r2SCAN + Landauer transport run on Σ75 (7-51)[11-2] symmetric tilt grain boundary in rock-salt TiN (remark: this method missed its lab check on pure metals' clean boundaries; may not be converged) finished: RA = 0.798 fΩ m², mean electron reflection probability = 50.1 %, specific Landauer conductance (per unit area) = 0.6280 ×10¹⁵ S/m²
r2SCAN-D4//ωB97X-D3(BJ) run on production of OH⁻ plus TiF2(OH) by dissociative attachment of a free electron to vapor-phase TiF2(OH)2 (remark: not checked against measurements) finished: thermochemical threshold E_th(0 K) = 3.11 eV
r2SCAN+rVV10 run on cation-codoped polar orthorhombic Hf0.5Zr0.5O2 containing Gd (12.5% of cation sites) and Ta (12.5% of cation sites), zero stress, single Hf12Zr12Gd4Ta4O64 SQS, homogeneous polarization switching via Pbcm, O ions crossing the cation planes (remark: this method missed its lab check; real films switch at far lower fields) finished: homogeneous-switching coercive field from the path's steepest slope, forward = 14.7 MV/cm, backward intrinsic coercive field (maximum-slope estimate from the switching path) = 15.4 MV/cm
binary-encounter-Bethe (BEB) theory on Hartree-Fock orbitals with an ωB97M-V threshold run on gaseous SnMe2(OMe)2, name: dimethoxodimethyltin (remark: not checked against measurements) finished: maximum total ionisation cross section by electron impact = 17.8 Å², electron energy at the ionization cross section maximum = 78 eV
PBE0-D3(BJ)//ωB97X-D3(BJ) run on the gas-phase dissociation SiH2(NH2)2 → SiH(NH2)2 + H (remark: not checked against measurements) finished: bond dissociation energy D_0 = 3.74 eV
RPBE on r2SCAN geometries run on molybdenum disilicide in I4/mmm, Mo monovacancy at the (110) SF, one half-crystal displaced by 1/4[1-11] relative to the other (remark: not checked against measurements) finished: segregation energy at the site closest to the fault plane (negative = bound) = 0.257 eV, minimum segregation energy among sites near the fault, negative if attractive = -0.293 eV
RPBE//PBE0-D3(BJ) run on gas-phase reaction IrF3 → IrF2 + F (remark: not checked against measurements) finished: reaction enthalpy Δ_rH at T = 298 K = 320.8 kJ mol⁻¹
DFT (r2SCAN) run on peroxo species hosting self-trapped holes (charge state +2) in reduced-density a-InGaZnO4 (4.75 g/cm³), no more than a few Å from an O site at the VB top that originally had Zn–O bonds of 1.85 and 1.91 Å and one In–O bond of 2.08 Å, Fermi level at E_c, defect-free film taken as zero (remark: a learned potential made the glass; not checked against measurements, and a related check on crystals missed; one site in one model; includes a lasting rearrangement of the glass; the holes would rather be in the valence band) finished: defect formation energy E^f[X^q] for q = +2 = 3.74 eV
r2SCAN+rVV10 run on PCl3 adsorbed on the hydroxylated monoclinic ZrO2 (-111) surface (4.5 bridging OH/nm²), molecularly adsorbed at 0.75 per nm² (remark: at best metastable, as a reacted form is lower in r2SCAN+rVV10) finished: minimum P-Zr distance between adsorbate P and surface Zr = 3.12 Å, minimum Cl-Zr distance between adsorbate Cl and surface Zr = 2.96 Å, d_min(H···Cl) for O-H···Cl hydrogen bonds donated by the surface = 2.48 Å, largest adsorption-induced change in P-Cl bond length = 0.029 Å
r2SCAN+rVV10 run on layered hexagonal GaN alloyed with Gd (8.33% of the cation sublattice), flat layers imposed, ε_xx = ε_yy = -1% referred to the wurtzite phase's (0001) plane, one SQS realization, Ga44Gd4N48 finished: mean net Bader charge of Ga = 1.67 e, mean net Bader charge of Gd = 1.92 e, mean net Bader charge of N = -1.69 e
DFT-PBEsol run on Si vacancy in the terminating Si layer of C40 VSi2(10-12), bulk-terminated, minimum-surface-energy termination (remark: not checked against measurements; uses lower magnetic states in which it wasn't relaxed; this ideal face wouldn't be stable in equilibrium) finished: effective formation energy at 300 °C relative to the stoichiometric bulk crystal = 0.81 eV
CCSD(T)//ωB97X-D3(BJ) run on gas-phase oxidative addition Rh(C2H4)Cp + CH4 → RhH(C2H4)(CH3)Cp (remark: the same calculation in ωB97M-V missed its lab check on transition metals' reaction enthalpies) finished: enthalpy change of the reaction at 298 K = -40.1 kJ mol⁻¹
ωB97M-V//ωB97X-D3(BJ) run on unimolecular decomposition SnHBr3⁻ → Br⁻ + SnHBr2 in vacuum (remark: not checked against measurements) finished: energy change on dissociation at 0 K = 1.89 eV
hybrid DFT (HSE06) run on c-boron nitride, point defect H_N, defect charge of +2 (remark: from a small supercell, whose images affect the defect strongly; rough, as a distortion around the defect is nearly unstable) finished: H self-force constant along the softest principal axis = 4.0 eV/Å², on-site force constant of H along the intermediate principal axis = 4.0 eV/Å², on-site spring constant k_max of hydrogen in the direction of greatest stiffness = 5.0 eV/Å²
ωB97M-V/SMD//B3LYP-D4 run on reaction in which H2O2 in water oxidizes the germanium–silicon bond of the SiGe model cluster GeH(SiH3)(OH)-SiH3, with 3 extra water molecules treated explicitly, 1 mol L⁻¹ etchant, oxidation via a multistep mechanism (remark: this method missed its lab check) finished: electronic energy of the pre-reaction complex with respect to the separated reactants = -35.0 kJ mol⁻¹, electronic energy of the first transition state (Si–O bond formation with 2 hydrogen transfers) with respect to the isolated reactants = 31.9 kJ mol⁻¹, electronic energy of the first intermediate relative to the separated reactants (with the bond whole) = -4.1 kJ/mol, second-step (Ge–Si bond scission) transition-state electronic energy relative to the reactants at infinite separation = 29.1 kJ mol⁻¹, electronic energy of the second intermediate relative to the separated reactants (with the bond broken and nothing in its place) = -6.3 kJ/mol, electronic energy of the third transition state relative to the separated reactants (Ge-O forms and O-O breaks) = 34.1 kJ/mol
transition-state theory on RPBE with r2SCAN+rVV10's prefactor run on a single Ir adatom at a B step (with a triangular microfacet) of Ir(111) (remark: the same calculation in r2SCAN+rVV10 missed its lab check on barriers) finished: terrace diffusion hop rate per path at 25 °C = 1.2e+06 s⁻¹, terrace diffusion hop rate per path at 100 °C = 2.1e+07 s⁻¹, terrace diffusion hop rate per path at 250 °C = 5.9e+08 s⁻¹, terrace diffusion hop rate per path at 400 °C = 3.8e+09 s⁻¹
PBEsol ΔSCF on r2SCAN+rVV10 geometries run on bare α-Al2O3 (0001) substrate, surface O atom (bonded to 2 Al, and to Si of the adsorbate; 0.2 Å above the adsorbate-free surface's top heavy atom) beside reacted SiH4 (split into SiH3 (on Al and O) and H (on Al)), adsorbed at an areal density of 0.73/nm² (remark: its lab check passed, but had no case like this; other products may be lower) finished: BE(O 1s) relative to E_vac of the surface prior to adsorption (single-line experimental calibration) = 537.29 eV, ΔBE(O 1s) vs. the substrate peak = 1.82 eV
r2SCAN+rVV10 run on Li and Zr co-doped wurtzite GaN (4.17% and 8.33% of cation sites, respectively), stress-free, Ga42Zr4Li2N48 SQS supercell, one configuration finished: mean Z*_⊥(Ga), perpendicular to c = 2.67 e, mean c-axis Born effective charge of Ga = 2.79 e, mean Z*_⊥(Zr), perpendicular to c = 3.86 e, mean c-axis Born effective charge of Zr = 4.31 e, mean Z*_⊥(Li), perpendicular to c = 0.94 e, mean c-axis Born effective charge of Li = 1.00 e
hybrid DFT (HSE06) run on α-quartz SiO2 in P3221, Ag on Si's site, charge -2, spin 1/2, about C2 symmetry, nucleus: Si with 4 O at 1.56 to 1.65 Å, 3.16 Å from the atom with the most spin, mean of 2 alike finished: N↑ − N↓ in the atom's Voronoi cell = 0.004 electrons, site-projected net spin of p character (PAW sphere) = 0.001 electrons, N_d↑ − N_d↓ in the atom's PAW sphere = 0.003 electrons
r2SCAN+rVV10 run on amorphous Si2N2O network, reaction Si-O + NH3 → Si-NH2 + H-O of one molecule with one Si-O bond, scission of a representative 1.61 Å bond, with 1 O and 3 N around the attacked silicon and 2 Si subtending 163° at the leaving oxygen (remark: this method missed its lab check on reaction energies; a learned potential made the glass; other bonds change too) finished: ΔE_r with respect to the isolated gas molecule and the empty glass host (exothermic if < 0) = 1.03 eV
ωB97M-V//ωB97X-D3(BJ) run on gaseous BiBr, name: bismuth monobromide finished: Bi 6p weight in the excess-electron MO of the relaxed anion = 94 %, Br 4p weight in the excess-electron MO of the relaxed anion = 5 %, root-mean-square radius of the excess electron's orbital at the optimized anion geometry = 2.0 Å
DFT (LDA) run on rutile TiO2, (110) film strained 50% of the way to the lattice of IrO2, space group Cmm2 (remark: not checked against measurements) finished: E(strained) − E(stress-free) = 48.5 meV per formula unit, mean biaxial stress (negative if compressive) = 5.7 GPa, in-plane epitaxial strain applied through basal lattice constant a (positive for tension) = -1.23 %, in-plane epitaxial strain applied through c (positive for tension) = 3.78 %
optB88-vdW on rev-vdW-DF2 geometries run on bare (110)-oriented molybdenum surface, ordered monolayer of the thiol C2H6S (R-SH → RS* + ½ H2, R = ethyl), 1-molecule cell, 4.77 molecules/nm² (remark: this kind of calculation missed its lab check; such changes were mostly too negative; noisy by about 0.05 eV) finished: work function difference (coated minus uncoated) = -2.04 eV
LAK on r2SCAN geometries run on amorphous ternary oxide containing indium and zinc in a mole ratio of 1 to 1, O atom (bonded to 4 In at 2.15 to 2.32 Å), quenched sample no. 1, free of defects (remark: such values missed their lab check; a learned potential made the glass) finished: oxygen-17 quadrupolar coupling C_Q = -2.77 MHz